DFT results

Compound, Symmetry, Theory, Volume [Å³ per atom]
Ca4GaSn3 intermetallic, #25, r2SCAN+rVV10, 29
Mg5Pd2In4, Pbam, r²SCAN, 20
ZnAl10O16, R3m, r²SCAN, 9
RbAu4Pb4 intermetallic, #137, r2SCAN+rVV10, 28
KSr2TaO5 (potassium strontium tantalum oxide), #140, r²SCAN, 17
TaNiGe (tantalum nickel germanide), #62, r2SCAN+rVV10, 14
Al6NaSb7Te8Cl24, #1, r2SCAN+rVV10, 30
r-BS, R-3m, r2SCAN+rVV10, 14